Calculated properties

formula, space group, system, theory, remark, result
reaction Al(CH3CH(CH2)CH3)(Cp)* → Al(Cp)* + CH3CH(CH2)CH3* on Al-terminated θ-CuAl2(001), -, -, optB88-vdW//rev-vdW-DF2, this method puts whole depositions too far uphill; a bond is so stretched that an adsorbate may be little more than its pieces, ΔE of reaction with adsorbates at infinite separation 0.05 eV
substitutional N on the O site in amorphous In-Zn-O (In:Zn = 5:1), -, "charge +1, as N bonded to an O, with O bonded to In at 2.11 Å, In at 2.55 Å, In at 2.59 Å, and N bonded to Zn at 2.00 Å, In at 2.15 Å, In at 2.21 Å", r2SCAN meta-GGA, a learned potential made the glass, oxygen–nitrogen bond length 1.501 Å; highest harmonic LVM wavenumber of the defect in a rigid host 830 cm-1; Bader charge of that O -0.86 e; Bader charge of that N -0.91 e
monoclinic HfO₂, -, "C_O, 3-coordinate O site, mean O–Hf bond length 2.08 Å, spin-only moments 1 μB (charge +1) and 0 μB (charge 0), charge 0 in a higher-lying local minimum", DD-r2SCAN, it has rearranged away from the named sites; one charge is never the lowest (negative U), (+/0) CTL above the VBM 3.96 eV; (+/0) CTL below the CBM 2.62 eV
CHNH/t-MoSi₂(112) (Si-terminated), -, -, rev-vdW-DF2, -, q_ads (Bader) -1.52 e; work function change upon adsorption at one adsorbate per 1.24 nm² -0.28 eV; maximum harmonic vibrational wavenumber of the adsorbate 3397 cm-1
GaN, -, "Bᵢ, direction-averaged, defect charge +3, carrier-phonon scattering not included", r2SCAN + T-matrix and Boltzmann transport, this method missed its lab check on dopants that give free carriers; the defect's scattering is probably a little low, defect concentration for a 10% reduction in lattice thermal conductivity at 300 K 1.6e+18 cm⁻³; defect concentration for a 50% reduction in lattice thermal conductivity at 300 K 2.6e+19 cm⁻³
Si, -, "C_Si-Zn_Si pair, charge -1, spin 1/2, about Cs symmetry, nucleus: Si with 4 Si at 2.36 to 2.38 Å, 3.9 Å from the atom with the most spin, mean of 2 alike", PBEsol on HSE06 geometries, -, net unpaired spin inside the atomic Voronoi polyhedron 0.030 electrons
the reaction CCHCCHCH(C)O* + O* → CCHCCCH(C)O* + OH* on Ru(10-15), -, -, RPBE//rev-vdW-DF2, -, energy barrier measured from the isolated adsorbed reactants 1.87 eV
reaction Ru(tmm)(CO)* → Ru(CO)* + tmm* on Ru/Si-terminated CsCl-type RuSi(110), -, tmm: trimethylenemethane, rev-vdW-DF2, "this method missed its lab check; the barrier may be too low, as DFT didn't follow the whole path; DFT didn't follow the whole path", activation energy from the adsorbed reactant 1.80 eV
an isolated pair of neutral Ne and Ga atoms, -, "lowest electronic state found, relative to the separate atoms", scalar-relativistic r2SCAN, not checked against measurements, pair potential V(r) at r = 0.15 Å 10390.4 eV; pair potential V(r) at r = 0.2 Å 5946.9 eV; pair potential V(r) at r = 0.25 Å 3798.6 eV; pair potential V(r) at r = 0.3 Å 2511.0 eV; pair potential V(r) at r = 0.35 Å 1692.5 eV; pair potential V(r) at r = 0.4 Å 1176.4 eV
reaction CH₂CC* + O* → CHCC* + OH* on the Rh(211) surface, -, -, harmonic transition-state theory on optB88-vdW//rev-vdW-DF2, the same calculation in rev-vdW-DF2 missed its lab check on barriers, log10 of the forward rate constant in site⁻¹ s⁻¹ at 200 °C and unit coverages 0.2; log10 of the forward rate constant in site⁻¹ s⁻¹ at 300 °C and unit coverages 2.4; log10 of the forward rate constant in site⁻¹ s⁻¹ at 400 °C and unit coverages 4.0; base-10 logarithm of the per-site reverse rate constant in s⁻¹ at 300 °C and unit coverages 3.6
Cu(111) slab with an adatom, -, "reaction Cu* + HCOOH(g) → Cu(HCOO)* + 0.5 H2(g) at the added Cu atom (originally bonded to 3 Cu), 1.37 nm² supercell", r2SCAN+rVV10, not checked against measurements, ligand-uptake reaction energy -1.22 eV
the reaction CHOH* → CH* + OH* on Pt(111), -, -, r2SCAN+rVV10//rev-vdW-DF2, not checked against measurements, ΔE of reaction with adsorbates at infinite separation 0.03 eV
gas-phase reaction Bi(NEtMe)3 + NH3 → Bi(NH2)(NEtMe)2 + HNEtMe, -, -, transition-state theory on ωB97M-V//PBE0-D3(BJ), not checked against measurements; the barrier from the reactants' complex may be much higher, log10 of the rate per molecule in s⁻¹ at a co-reactant partial pressure of 100 Pa and 200 °C -4.7; log10 of the rate per molecule in s⁻¹ at a co-reactant partial pressure of 100 Pa and 300 °C -3.5; log10 of the rate per molecule in s⁻¹ at a co-reactant partial pressure of 100 Pa and 400 °C -2.6
gas-phase dissociation GeMe3F⁺ → GeMe2F + CH3⁺, -, -, ωB97M-V//ωB97X-D3(BJ), not checked against measurements, dissociation energy at 0 K 3.58 eV
bare anatase TiO₂(101) slab, -, "ordered monolayer of the amine C10H6F17N (R-NH2 → RNH2*, R = 1H,1H,2H,2H-perfluorodecyl), packing density 2.07 molecules/nm², 2 per supercell", rev-vdW-DF2, this kind of calculation missed its lab check, "film thickness from the topmost atom of the uncoated substrate to the topmost atom of the monolayer, ignoring hydrogen 8.8 Å"
monoclinic ZrO2, P21/c, "Cl on O's site next to interstitial H, charge 0, on the O site with 3 Zr at 2.05 to 2.16 Å, atom: Zr with 6 O at 2.05 to 2.35 Å, 1 H at 2.14 Å and 1 Cl at 2.77 Å, 2.1 Å from the defect", r2SCAN meta-GGA, -, Zr Bader charge q (ground state) 2.61 e; change in Zr Bader charge relative to the perfect crystal -0.05 e